Computed values

ScFeSi [No. 62] by MS2 (remark: doubtful: it includes the strain energy of another functional's geometry) -> heat of formation -0.5 eV per atom
MnRhCoGe [No. 216] by HSE (remark: doubtful: it includes the strain energy of another functional's geometry) -> heat of formation -0.6 eV per atom
YLu2TaO7 [Cmcm] by GGA-PBEsol -> heat of formation -3.5 eV per atom
PtCu₅Co₄ [No. 156] by MACE-MPA-0 (machine-learned potential) -> heat of formation 0.1 eV per atom
FeNi₅Au₂N₂ [No. 139] by DFT-LDA (remark: doubtful: it includes the strain energy of another functional's geometry) -> heat of formation -0.2 eV per atom
YSc4Mn5 [P4/mmm] by GGA-PBEsol -> heat of formation 0.2 eV per atom
silver tetrachlorogallate [No. 2] by rev-vdW-DF2 -> heat of formation -1.0 eV per atom
RbHf2Cl6 [P-31m] by r²SCAN -> heat of formation -1.8 eV per atom
La₄AlGa₃O₁₂ [No. 2] by GGA-PBEsol -> heat of formation -2.9 eV per atom
Ba₂AgNiSb₂ [No. 187] by rev-vdW-DF2 (remark: doubtful: it includes the strain energy of another functional's geometry) -> heat of formation -0.7 eV per atom
TaNbSn₄ [No. 97] by r²SCAN -> heat of formation 0.0 eV per atom
FeAu₄PdSb [No. 123] by GGA-PBEsol (remark: not the ground state) -> heat of formation 0.1 eV per atom
Ag₂Au₃In [No. 5] by AM05 (remark: doubtful: it includes the strain energy of another functional's geometry) -> heat of formation -0.1 eV per atom
Cr2NiZn [P4/mmm] by PET-OMat-S (machine-learned potential) -> heat of formation 0.1 eV per atom
Sr₂Mg₂ZnAu₃In₄ [No. 8] by MS-B86bl (remark: doubtful: it includes the strain energy of another functional's geometry) -> heat of formation -0.5 eV per atom
stannite Ag₂ZnGeS₄ by HSE (remark: doubtful: it includes the strain energy of another functional's geometry) -> heat of formation -0.5 eV per atom [experiment: Ag2ZnGeS4 (phase not stated): formation enthalpy = -449.2 kJ/mol, or -0.582 eV/atom (298.15 K, from equilibrium with GeS, GeS2 and ZnS, extrapolated from about 500 K, EMF of galvanic cells)]
Fe₃GaSn₂ [No. 191] by WC (remark: not the ground state) -> heat of formation -0.1 eV per atom
Ti₃Ru [No. 225] by DFT-LDA (remark: doubtful) -> heat of formation -0.3 eV per atom
Ca₂LaYIn₄Si₄ [No. 12] by MACE-MPA-0 (machine-learned potential) -> heat of formation -0.3 eV per atom
Sc₂S₂Te [No. 139] by DFT-LDA (remark: doubtful: it includes the strain energy of another functional's geometry) -> heat of formation -1.5 eV per atom
Hg4SSeTe2 [C2/m] by optB86b-vdW (remark: doubtful: it includes the strain energy of another functional's geometry) -> heat of formation 0.0 eV per atom
Ru₄NiAl₅ [No. 12] by HSE -> heat of formation -0.9 eV per atom
Sc₃TiN₄ [No. 13] by r²SCAN -> heat of formation -2.2 eV per atom
Mn₂MoS₂Se₄ [No. 156] by r²SCAN (remark: doubtful: it includes the strain energy of another functional's geometry) -> heat of formation -0.6 eV per atom
scandium phosphate [No. 63] by SevenNet-l3i5+D3(BJ) (machine-learned potential) -> heat of formation -2.9 eV per atom
TaNb2MoS8 [P-6m2] by MS-B86bl (remark: doubtful: it includes the strain energy of another functional's geometry) -> heat of formation -0.9 eV per atom
KNbN₂ [No. 227] by GGA-PBEsol (remark: doubtful: two programs disagree under PBEsol) -> heat of formation -0.8 eV per atom
Ga₄B₃As₇ [No. 160] by PET-OMAD-S (machine-learned potential) -> heat of formation 0.0 eV per atom
MgAu₄Sb₂ [No. 136] by MACE-MPA-0 (machine-learned potential) -> heat of formation -0.1 eV per atom
Zr₄O₄TeS₃ [No. 107] by rev-vdW-DF2 -> heat of formation -2.6 eV per atom
Sn3Pt2Te10 [P-3m1] by r2SCAN+D3(BJ) -> heat of formation -0.3 eV per atom
WPt4Cu3 [I4/mmm] by rev-vdW-DF2 (remark: doubtful: it includes the strain energy of another functional's geometry) -> heat of formation -0.2 eV per atom